Computed values

We ran r²SCAN on TiRh2 (Pnma) and found that its elastic tensor component C$_{44}$ is 71.2 GPa, its elastic tensor component C$_{55}$ is 70.3 GPa and its elastic tensor component C$_{66}$ is 94.8 GPa.